Simulation summary

According to DFT (PBE), In₃O₆Sc (space group #164) (uniaxially strained by -0.8% along [11-20]) has an energy relative to the unstrained cell of 0.351 meV/atom and a uniaxial stress, positive in tension of -0.955 GPa. At the DFT (PBEsol) level, GeO₄Zr (space group #65) shows a longest distance from O to its first shell of neighbours of 2.113 Å. According to r2SCAN meta-GGA, Rh₂Th (space group #194) (at a pressure of 6 GPa) (remark: without LO-TO splitting) has a highest zone-center phonon of 160 cm⁻¹. In the lab, MoO3 (Pnma) shows a formation enthalpy of -755.3 kJ/mol (298 K). At the DFT-LDA level, α-MoO₃ (space group #62) shows a formation energy of -2.1 eV per atom. At the SCAN level, C₂Ca₃Ge₂Hf₃ (space group #115) (remark: doubtful: it includes the strain energy of another functional's geometry) shows a formation energy of -0.3 eV per atom. At the PET-OMat-S (machine-learned potential) level, N₂NbTa (space group #156) shows a lowest optical phonon at the zone centre (negative if imaginary) of -32.12 cm⁻¹. According to DFT (PBEsol), CCaO₃ (space group #40) has a computed smallest direct gap of 4.885 eV. At the PBE+D3(BJ) level, B₄N₃P (space group #44) shows a computed band gap of 0.4 eV.